Crystal	Symmetry	Case	Functional	Work function [eV]
CoYSi(100) surface	No. 129	7.8 Å slab	DFT-PBEsol	3.46
Al2Fe8Si(001) surface	No. 12	10.6 Å slab	DFT-PBEsol	4.24